Calculated properties

At the a collision-limit estimate on PBE0-D3(BJ) level, the gas-phase reaction BH2(nPr) → BH2 + nPr (remark: not checked against measurements) shows a log10(k∞,max/s⁻¹) at 200 °C of -27.5, a log10(k∞,max/s⁻¹) at 300 °C of -19.4 and a log10(k∞,max/s⁻¹) at 400 °C of -13.8.